Calculations on BaMoSb2 in I4/mmm with DFT (PBEsol) yield a volume of 28 Å^3/atom.